Simulation summary

DFT (r2SCAN) gives a neutral interstitial hydrogen atom (H$_{\mathrm{i}}$) in monoclinic Y$_{8}$P$_{3}$S$_{4}$ [#12] (supercell size: 30 atoms, reference: pure elements) a formation energy of -0.5 eV.
MACE-MPA-0 (machine-learned potential) gives a neutral Zn-on-Ge antisite in Cu9Zn2Ge [P4/mmm] (48-atom cell, from the pure elements) a formation energy of -0.3 eV.
SCAN+rVV10 predicts that a neutral niobium antisite on the ruthenium site (NbRu) in cubic NbRu$_{2}$Fe [#225] (supercell size: 32 atoms, reference: pure elements) (remark: doubtful: it includes the strain energy of another functional's geometry) has a formation energy of 0.9 eV.
DFT-PBEsol gives a neutral Ti-on-Cu antisite (next to 4 Co, 4 Cu and 6 Ti) in Ti4CoCu3 [I4mm] (32-atom cell, from the pure elements) a formation energy of 0.8 eV.
DFT (LDA) predicts that a neutral vacancy on the lead sublattice (VPb) in cubic LiZrRhPb [#216] (supercell size: 32 atoms, reference: pure elements) has a formation energy of 4.3 eV.
DFT (r2SCAN) gives a neutral barium antisite on the lanthanum site (BaLa) in rhombohedral BaLa$_{2}$RuO$_{6}$ [#148] (supercell size: 40 atoms, reference: pure elements) a formation energy of 1.9 eV.
r2SCAN+D4 predicts that a neutral vacancy on the oxygen sublattice (VO) in rhombohedral ThOHCl [#166] (supercell size: 32 atoms, reference: pure elements) has a formation energy of 6.5 eV.
hybrid DFT (HSE06) predicts that a neutral native tellurium interstitial (Te$_{\mathrm{i}}$) in tetragonal TiTe [#109] (36-atom cell, Te-rich growth conditions) (remark: doubtful: it includes the strain energy of another functional's geometry) has a formation energy of 4.9 eV.
PET-OMat-S (machine-learned potential) gives a neutral vacancy on the molybdenum sublattice (VMo) in hexagonal MoPt$_{3}$Ni$_{3}$ [#176] (supercell size: 28 atoms, reference: pure elements) a formation energy of 2.3 eV.
r2SCAN+rVV10 gives a neutral Al-on-P antisite (site 2 of 4) in Ga2AlNP2 [Cm] (36-atom cell, from the pure elements) a formation energy of 2.1 eV.
DFT-PBEsol predicts that a neutral iron antisite on the aluminum site (FeAl) in orthorhombic FeAl [#74] (36-atom cell, Fe-rich growth conditions) has a formation energy of -0.1 eV.
GAM gives a neutral Pd-on-Te antisite in a sheet of PtPd2Te3Se3 (36-atom cell, from the pure elements) (remark: doubtful: it includes the strain energy of another functional's geometry) a formation energy of 0.6 eV.
hybrid DFT (HSE06) predicts that a neutral vacancy on the oxygen sublattice (VO) (next to 1 Ge and 2 Pd) in a sheet of Pd$_{2}$GeO$_{6}$ (supercell size: 27 atoms, reference: pure elements) has a formation energy of 2.0 eV.
DFT (r2SCAN) predicts that a neutral native scandium interstitial (Sc$_{\mathrm{i}}$) in orthorhombic ScPtGe [#62] (supercell size: 24 atoms, reference: pure elements) (remark: doubtful: the cell, or its vacuum, may be too small for this result) has a formation energy of 2.3 eV.
MACE-MPA-0 (machine-learned potential) gives a neutral germanium antisite on the scandium site (GeSc) in hexagonal La$_{3}$Sc$_{2}$Ge$_{3}$ [#193] (supercell size: 32 atoms, reference: pure elements) a formation energy of 0.4 eV.
PET-MAD-S 1.6 (machine-learned potential) gives a neutral interstitial boron atom (B$_{\mathrm{i}}$) in tetragonal YCu$_{6}$Ge$_{2}$ [#123] (supercell size: 36 atoms, reference: pure elements) a formation energy of 1.4 eV.
MACE-MPA-0 (machine-learned potential) predicts that a neutral vanadium antisite on the palladium site in monoclinic VPt$_{4}$Pd$_{2}$ [#12] (supercell size: 28 atoms, reference: pure elements) has a formation energy of -1.1 eV.
SevenNet-l3i5 (machine-learned potential) predicts that a neutral Si vacancy (site 2 of 2) in Sn5Ge5Si2 [Cm] (36-atom cell, from the pure elements) (remark: doubtful: a label or description may not fit the structure that was computed) has a formation energy of 0.5 eV.
DFT-PBEsol predicts that a neutral Zn-on-Cd antisite (site 1 of 2) in Cd3ZnO4 [Cmmm] (32-atom cell, from the pure elements) has a formation energy of -0.4 eV.
DFT (r2SCAN) gives a neutral Se interstitial in HfZr3Se6Te2 [P3m1] (36-atom cell, from the pure elements) (remark: doubtful: it includes the strain energy of another functional's geometry) a formation energy of 1.8 eV.
hybrid DFT (HSE06) predicts that a neutral Rh-on-Te antisite (site 1 of 2) in La4RhPtTe2 [P2/m] (32-atom cell, from the pure elements) (remark: doubtful: it includes the strain energy of another functional's geometry) has a formation energy of 3.0 eV.
hybrid DFT (HSE06) predicts that a neutral interstitial hydrogen atom (H$_{\mathrm{i}}$) in tetragonal Si$_{9}$C [#82] (30-atom cell, Si-rich growth conditions) (remark: doubtful: it includes the strain energy of another functional's geometry) has a formation energy of 1.8 eV.
hybrid DFT (HSE06) predicts that a neutral Ir vacancy in Sc4IrCu2In [R-3m] (32-atom cell, from the pure elements) (remark: doubtful: it includes the strain energy of another functional's geometry) has a formation energy of 3.6 eV.
MACE-MPA-0 (machine-learned potential) predicts that a neutral zirconium antisite on the antimony site (ZrSb) in tetragonal Sc$_{3}$ZrSb$_{2}$ [#115] (supercell size: 24 atoms, reference: pure elements) has a formation energy of 3.6 eV.
DFT-PBEsol predicts that a neutral vacancy on the magnesium sublattice (VMg) (14-fold site) in rhombohedral Mg$_{4}$Pt$_{2}$PdAu [#166] (supercell size: 32 atoms, reference: pure elements) (remark: doubtful) has a formation energy of 2.8 eV.
DFT (r2SCAN) gives a neutral vacancy on the phosphorus sublattice (VP) (next to 3 Al and 1 In) in triclinic In$_{3}$Al$_{3}$P$_{2}$Sb$_{4}$ [#1] (supercell size: 24 atoms, reference: pure elements) a formation energy of 3.2 eV.
DFT (r2SCAN) predicts that a neutral vacancy on the rhodium sublattice (VRh) (next to 7 Pt, 4 Rh and 1 Ta) in orthorhombic TaRh$_{6}$Pt$_{5}$ [#65] (supercell size: 36 atoms, reference: pure elements) has a formation energy of 1.7 eV.
rev-vdW-DF2 predicts that a neutral Se-on-Co antisite in a sheet of CoPtSe4 (36-atom cell, from the pure elements) (remark: doubtful: it includes the strain energy of another functional's geometry) has a formation energy of 1.3 eV.
hybrid DFT (HSE06) predicts that a neutral interstitial carbon atom (C$_{\mathrm{i}}$) in tetragonal AgSn$_{2}$ [#139] (27-atom cell, Ag-rich growth conditions) (remark: doubtful: it includes the strain energy of another functional's geometry) has a formation energy of 3.5 eV.
hybrid DFT (HSE06) predicts that a neutral vacancy on the strontium sublattice (VSr) (site 2 of 2) in trigonal Sr$_{3}$NbAl$_{2}$O$_{9}$ [#164] (supercell size: 45 atoms, reference: pure elements) (remark: doubtful: it includes the strain energy of another functional's geometry) has a formation energy of 10.5 eV.
MACE-MPA-0 (machine-learned potential) predicts that a neutral vacancy on the tellurium sublattice (VTe) (site 1 of 4) in monoclinic Cd$_{4}$ZnSeTe$_{4}$ [#8] (supercell size: 30 atoms, reference: pure elements) has a formation energy of 2.6 eV.
optB88-vdW gives a neutral vacancy on the antimony sublattice (VSb) in trigonal Sc$_{6}$WSb$_{2}$ [#157] (supercell size: 27 atoms, reference: pure elements) (remark: doubtful: it includes the strain energy of another functional's geometry) a formation energy of 3.8 eV.